According to r2SCAN, orthorhombic RuTiBa2O6 in Cmmm has an electronic density of states near the Fermi level (within about 0.4 eV) of 0.170 states/eV per atom, a near-EF spin polarization of -51.42 % and a largest atomic spin magnetic moment of 1.108 μB.
At the HSE12s level, 1T-TaS2 shows an electronic density of states near the Fermi level (within about 0.4 eV) of 0.403 states/eV per atom.
At the AM05 level, Ti-site Pb (Pb_Ti) in anti-CdI2-type Ti2O (1 in every 18 substituted) shows an electronic density of states near the Fermi level (within about 0.4 eV) of 0.453 states/eV per atom.
According to r2SCAN, a neutral Rb vacancy in Rb2NbBr4I2 in I4/mmm (36-atom cell) (remark: doubtful: a missing or small moment may come from starting with too little spin, or none) has an electronic density of states near the Fermi level (within about 0.4 eV) of 0.755 states/eV per atom.
At the PBEsol level, tetragonal AuCo2Se4 in I41/amd shows an electronic density of states near the Fermi level (within about 0.4 eV) of 0.470 states/eV per atom.
According to r2SCAN+SOC, Hf-site Mo (Mo_Hf) in tetragonal HfTe in P4/nmm (1 in every 16 substituted) has an electronic density of states near the Fermi level (within about 0.4 eV) of 0.504 states/eV per atom.
According to SCAN+rVV10, Mg-site Li (Li_Mg) (site 3 of 5) in hexagonal ScMg15 in P-6m2 (1 in every 45 substituted) has an electronic density of states near the Fermi level (within about 0.4 eV) of 0.465 states/eV per atom.
According to r2SCAN, Pd-site Si (Si_Pd) (site 1 of 2) in D022 Pd3Nb (Si doping level: 3.7%) has an electronic density of states near the Fermi level (within about 0.4 eV) of 0.479 states/eV per atom.
At the r2SCAN+SOC level, neutral Pt on the Si site (Pt_Si) (4-fold site) in monoclinic Pt4Sr2Si3 in C2 (36-atom simulation cell) (remark: doubtful: the cells may differ in a second way, such as a distortion that only some of them made, so their differences needn't come from the stated change) shows an electronic density of states near the Fermi level (within about 0.4 eV) of 0.426 states/eV per atom.
According to HSE12s, Co-site Ni (Ni_Co) in monoclinic CoTa2Si2 in C2/m (1 in every 6 substituted) has an electronic density of states near the Fermi level (within about 0.4 eV) of 0.305 states/eV per atom.
According to rMS-RPBEl, Y-site Ca (Ca_Y) in rhombohedral Rh3Y2Ge in R-3m (1 in every 8 substituted) has an electronic density of states near the Fermi level (within about 0.4 eV) of 0.534 states/eV per atom.
According to r2SCAN, orthorhombic Al3PtY4 in Pmm2 has an electronic density of states near the Fermi level (within about 0.4 eV) of 0.762 states/eV per atom.
At the GAM level, In-site Hg (Hg_In) in hexagonal InAu in P63/mmc (1 in every 16 substituted) shows an electronic density of states near the Fermi level (within about 0.4 eV) of 0.422 states/eV per atom.
At the r2SCAN level, Sn-site Si (Si_Sn) (site 1 of 2) in orthorhombic Sn2In3AuNi6 in Pmm2 (1 in every 4 substituted) shows an electronic density of states near the Fermi level (within about 0.4 eV) of 0.591 states/eV per atom.
At the PBEsol level, Sr substituting for Ba in BaRh3Ge2 in P6/mmm (1 in 6) shows an electronic density of states near the Fermi level (within about 0.4 eV) of 0.364 states/eV per atom.
At the vdW-DF2 level, Ca-site Zr (Zr_Ca) in rhombohedral CaC6 (1 in every 8 substituted) shows an electronic density of states near the Fermi level (within about 0.4 eV) of 0.195 states/eV per atom.